DFT results

We ran r2SCAN on LaCuOTe (space group P4/nmm) and found that its hole eff. mass (directional harmonic avg.) is 0.481 m0.

We ran PBEsol on Cd5PbS3Se3 (space group P3m1) and found that its hole eff. mass (directional harmonic avg.) is 0.389 m0.

When ordered Hf0.75Zr0.25O2 (space group P-4m2) ((001)-plane biaxial strain: -3%, cell clamped out of plane) is calculated with GLLB-SC, the hole eff. mass (directional harmonic avg.) is 1.073 m0.

We ran rev-vdW-DF2 on sulfur (S) (space group P3221) (remark: doubtful: it relaxed to a cell whose proportions differ from the given one's by over 8%) and found that its hole eff. mass (directional harmonic avg.) is 1.540 m0.

We ran GLLB-SC on CaTiPb2O6 (space group P4mm) and found that its hole eff. mass (directional harmonic avg.) is 0.866 m0.

We ran r²SCAN+D3(BJ) on tin monoxide (SnO) (space group Pmn21) (under +3.6% shear between [001] and [010]) and found that its hole eff. mass (directional harmonic avg.) is 0.720 m0, its strain energy is 1.342 meV/atom and its stress in shear is 0.608 GPa.

We ran MS2 on GaAlPAs (space group P3m1) (-1.5% biaxial strain in the (0001) plane) and found that its hole eff. mass (directional harmonic avg.) is 0.232 m0, its strain energy is 6.376 meV/atom and its average in-plane stress (tensile positive) is -3.088 GPa.

We ran TM on RbClF (space group I4/mmm) (remark: doubtful) and found that its hole eff. mass (directional harmonic avg.) is 3.667 m0.